[r2SCAN] Y₃₆NbW₅O₇₂ (space group #2): density = 5.79 g/cm^3, energy relative to competing phases = 6 meV atom⁻¹, cohesive energy per atom = 7.13 eV atom⁻¹, total DOS at the Fermi energy = 0.20 per eV per atom
[RPBE] LaNi₃Zn₂ (space group #191): RPBE ΔE_ads(*H) = -0.82 eV